r2SCAN ΔSCF gives Sn on Si's site next to interstitial K in α-quartz SiO2 (space group P3221) (charge +1, atom: Sn with 4 O at 1.90 to 1.94 Å, part of the defect) (remark: such values missed their lab check, which had only other elements) a Sn 3d core-level binding energy shift relative to substitutional Sn on the Si site in charge state 0 of 1.05 eV, an initial-state contribution to the Sn 3d core-level shift relative to substitutional Sn on the Si site in charge state 0 of 1.11 eV and a final-state screening term in ΔE_B(Sn 3d) relative to Sn_Si(q = 0) of -0.06 eV.